DFT results

* gaseous GeBr2I⁻, singlet, anion of: dibromoiodogermyl radical: ωB97X-D3(BJ) Ge(center)–Br(ligand) distance 2.439 Å, distance between Ge and I 2.649 Å, Br-Ge-Br bond angle 97 degrees, smallest ∠(Br–Ge–I) 97 degrees, largest ∠Br–Ge–I 98 degrees